First-principles data

Compound	Space group	Case	Functional	Remark	Result
TiSi4C5	Imm2, orthorhombic	-	r²SCAN	-	density 3.364 g/cm³; average distance from each atom to its closest neighbor 1.897 Å; cell parameter a 3.115 Å; lattice constant b 15.78 Å; unit-cell parameter c 4.423 Å; average nearest-neighbor distance at the 4-coordinate Ti site 2.025 Å
Cd2ZnSTe2	P3m1, trigonal	-	MACE-MPA-0+D3(BJ) (machine-learned potential)	-	single-crystal elastic constant C44 8.54 GPa; Poisson's ratio (Hill) 0.386; longitudinal sound velocity vl (polycrystalline) 3.183 km/s; transverse wave speed cT in a polycrystalline solid 1.374 km/s; θD^el 149.1 K
Ga5AlAs6	Cm	+1.6% uniaxial strain along [001]	SevenNet-0 (machine-learned potential)	-	E_strained − E_unstrained 1.406 meV/atom; uniaxial stress (tension positive) 1.189 GPa
W2S3Se	P-6m2	P-6m2 order with 15% unlike pairs	GFN1-xTB (tight binding)	doubtful: it relaxed to a cell whose proportions differ from the given one's by over 8%	volume per atom 17.4 Å³ per atom
MgZnTe2	P3m1, trigonal	-	PBE	-	conduction-band effective mass 0.12 m_e
beta-tridymite SiO2	-	biaxially strained by -1% in the (11-20) plane	BKS (force field)	-	E_strained − E_unstrained 2.541 meV/atom; mean in-plane stress σ∥ (positive = tensile) -2.390 GPa
Sr2InSbN4	C2/m	-	LDA (VWN)	-	calculated lowest direct bandgap 0.560 eV
GeSiO4	C2, monoclinic	biaxially strained by -1% in the (001) plane	rigid-ion Morse (force field)	-	E_strained − E_unstrained 1.234 meV/atom; mean in-plane stress σ∥ (positive = tensile) -1.070 GPa